{"compound": "Ti2Nb2VN5", "space_group": "I4mm", "system": "+1% biaxial strain in the (100) plane", "method": "BLYP", "calculated electronic band gap [eV]": 0.0}
{"compound": "K2PbSiO4", "space_group": "Pmmm", "method": "PBE+D3", "calculated electronic band gap [eV]": 0.0}
{"compound": "KLaTi2O6", "space_group": "P4/mmm", "system": "+2.4% shear strain between [100] and [001]", "method": "PBE0", "calculated electronic band gap [eV]": 4.1}
{"compound": "GeSb2Te4", "system": "two-dimensional (2D) nanosheet, uniaxial strain ε_xx = -1%, x ∥ shortest lattice vector", "method": "PBEsol+SOC", "calculated electronic band gap [eV]": 0.5}